Simulation summary

crystal; system; method; remark; adiabatic ionization energy [eV]
gaseous SbH(SMe); name: hydrido(methanethiolato)antimony; ωB97M-V//ωB97X-D3(BJ); not checked against measurements; 7.45